First-principles data

We ran r²SCAN on NaSr2MnH6 in Fm-3m and found that its highest H NQR frequency is 0.045 MHz.
We ran r²SCAN on monoclinic Cu$_3$In$_3$O$_8$ in P2$_1$/c and found that its critical temperature for antiferromagnetic order is 68 K, its magnetic transition temperature from mean-field theory (MFT) is 122 K, its Θ$_{CW}$ is -75 K, its magnon bandwidth is 95 meV, its highest magnon speed is 32 km s⁻¹ and its smallest spin wave velocity is 15 km s⁻¹.